[HSE06 on r²SCAN+rVV10 geometries] vacant O site at the 180° domain wall lying in the (100) plane of the polar o-phase (Pca2₁) of ZrO2, tetragonal sense reversed at the wall, polar layers in step, q = 0, defect at (0.25, 0.25, 0.25) of the non-polar parent cell, 4-fold O, 51 Å²/defect of wall (remark: not checked against measurements): defect binding energy at the domain wall, where positive values favor binding = 0.118 eV, magnitude of the energy change of the defect from one domain to the other = 0.004 eV
[LDA on r²SCAN+rVV10 geometries] proton bonded to a lattice O at the 180° DW on (110) in tetragonal PbTiO3, epitaxially strained to SrTiO3 (a and b fixed), charge state q = +1, defect at fractional coordinates (0.5, 0.5, 0) of the non-polar parent cell, one defect per 91 Å² of wall (remark: not checked against measurements; uncorrected for its images' field, which can attract the wall): defect binding energy at the domain wall, where positive values favor binding = 0.171 eV, magnitude of the energy change of the defect from one domain to the other = 0.000 eV
[HSE06 on r²SCAN+rVV10 geometries] Al-doped 180° (100) domain wall (Al on the Zr site) in the polar orthorhombic Pca2_1 phase of ZrO2, tetragonal order parameter of equal sign on both sides, polar layers in registry, charge q = -1, defect at (0, 0, 0) referred to the nonpolar parent cell, 51 Å² of wall per defect (remark: not checked against measurements; the fixed cell favours places midway through a step; the wall is held partway through a step, so it depends on the defects' spacing; uncorrected for its images' field, which can attract the wall): defect binding energy at the domain wall, where positive values favor binding = 0.096 eV
[r²SCAN+rVV10] La substituting for Zr paired with an O vacancy at the 180° domain wall on (100) in polar orthorhombic (Pca2₁) ZrO2, opposite tetragonal pattern on the two sides of the wall, polar layers matched, in the +1 charge state, at (0, 0, 0) plus (-0.25, -0.25, 0.25) of the non-polar parent cell, 3-fold O position, 51 Å² wall area per defect (remark: not checked against measurements; a lower state, in which the wall leaves or distant rows reverse, isn't counted; the wall slides freely from some places; the wall is held partway through a step, so it depends on the defects' spacing; uncorrected for its images' field, which can attract the wall): defect binding energy at the domain wall, where positive values favor binding = 0.989 eV